* MgIn2GeN4 in Pc: DFT-HSE06 theoretical band gap 2.1 eV
* tetragonal Cu2InGaS4 in I-4, no. 82: DFT-HSE06 theoretical band gap 1.7 eV